Computed values

one Li atom on free-standing monolayer 1H-MoSe2 with O in place of one Se of the upper face
functional: RPBE on r2SCAN+rVV10 geometries
remark: not checked against measurements
penetration barrier from above, relative to the landing site: 3.70 eV
E_a for penetration of the sheet from below, from the landing site: 3.21 eV

single Pd atom on unsupported 1H-phase MoS2 monolayer with one Mo atom removed
functional: RPBE on r2SCAN+rVV10 geometries
remark: not checked against measurements; a trap on the path costs more to leave; leaving the opening costs more
trans-sheet penetration energy barrier measured from the as-landed position: 0.01 eV

Sn (single atom) / free-standing 1L h-BN with divacancy
functional: rev-vdW-DF2 on r2SCAN+rVV10 geometries
remark: not checked against measurements; leaving the opening costs more
trans-sheet penetration energy barrier measured from the as-landed position: 1.44 eV

Ir single atom + 2 V_S2 (adjacent columns) in free-standing 1H-MoS2 monolayer
functional: r2SCAN+rVV10
remark: not checked against measurements; a trap on the path costs more to leave; assumes that the spin changes freely; leaving the opening costs more
trans-sheet penetration energy barrier measured from the as-landed position: 0.61 eV

one Li atom on free-standing pristine monolayer 1H-MoTe2
functional: r2SCAN+rVV10
remark: not checked against measurements
trans-sheet penetration energy barrier measured from the as-landed position: 1.50 eV

one Ag atom on free-standing monolayer 1H-MoS2 with a 21.8° tilt boundary of pentagons and heptagons, with Mo-Mo bonds
functional: RPBE on r2SCAN+rVV10 geometries
remark: not checked against measurements
trans-sheet penetration energy barrier measured from the as-landed position: 3.07 eV

single Zn atom on defective monolayer h-BN (free-standing, 4-atom vacancy: one B and its three first neighbours)
functional: RPBE on r2SCAN+rVV10 geometries
remark: not checked against measurements
trans-sheet penetration energy barrier measured from the as-landed position: 2.49 eV

isolated Ta atom on a suspended pristine 1T-SnS2 monolayer
functional: RPBE on r2SCAN+rVV10 geometries
remark: not checked against measurements; may not be converged; a trap on the path costs more to leave
trans-sheet penetration energy barrier measured from the as-landed position: 1.83 eV